DFT results

At the HSE06 on r2SCAN geometries level, an O atom (bonded to 1 In and 2 Zn; 2.95 Å from the defect) at an O vacancy holding two H (charge +2; as one H on metal and a hydroxyl; the missing O was bonded to 2 In and 2 Zn; nearest metals Zn at 1.9 Å, In at 2.4 Å, Zn at 2.7 Å, In at 2.7 Å and Zn at 3.1 Å) in amorphous oxide of In and Zn in the atomic ratio 1:2 (remark: such values missed their lab check; a learned potential made the glass) shows a C_Q(¹⁷O) of 3.67 MHz. At the r2SCAN+rVV10 level, the etch step (*Ge)2(*GeI)GeI + HCl(g) → (*Ge)2GeICl + *GeHI (HCl breaking the Ge-Ge dimer bond) on iodine-passivated Ge(100)-2×1 surface with one iodine atom on each dimer atom (lateral cell size: 1.28 nm²) shows a Ge-Cl distance at the transition state (a bond that the reaction forms) of 3.14 Å, a Ge-H distance at the transition state (a bond that the reaction forms) of 1.84 Å, a chlorine–hydrogen separation in the transition state for the bond that breaks of 1.89 Å, a TS bond distance of the Ge–Ge bond cleaved in the reaction of 3.06 Å and a lower-bound value of the transition structure's imaginary frequency of 697 cm⁻¹.